First-principles data

| crystal | system | theory | length of the new O-Cl bond in the product [Å] |
|---|---|---|---|
| OH-terminated SiO2(101) (α-cristobalite, single silanols, 4.9 OH nm⁻²) | etch step (*O)SiCl3 + Cl2(g) → *OCl + SiCl4(g) (Cl2 breaking the last Si-O back bond; once the site has reacted with 2 HCl), 1.63 nm² cell | r²SCAN+rVV10 | 1.69 |